r2SCAN gives Ag5Zn4 (space group I4/mmm) an average volume per atom of 16 A^3/atom. AM05 predicts that the Sc-Ni compound Sc₃Ni (space group Cmcm) (remark: doubtful: it includes the strain energy of another functional's geometry) has a formation energy of -0.2 eV atom⁻¹. PBEsol predicts that the Ba-Pd-Ag-Ga compound Ba₂PdAg₃Ga₄ (space group P4̄m2) has a density of states N(E) averaged over approximately E_F ± 0.2 eV of 0.569 states/eV per atom, a Voigt–Reuss–Hill shear modulus of 17.38 GPa, a VRH-averaged elastic modulus E of 47.70 GPa, an elastic stiffness coefficient c11 of 103.5 GPa, an elastic stiffness coefficient c12 of 29.88 GPa and an elastic stiffness coefficient c13 of 53.05 GPa. LDA gives Kr (space group Fm3̄m) (under 2 GPa) an absorption edge at α = 10 μm⁻¹ of 7.901 eV, a reflectance (589 nm) of 6.487 %, a refractive index at 589 nm of 1.683, an absorption index k at 589 nm of 0.000, a refractive index at 193 nm of 1.907 and an absorption index k at 193 nm of 0.000. Measurements on Kr (solid, Fm-3m) at ambient pressure find a refractive index of 1.367 (at 589 nm, 67 K).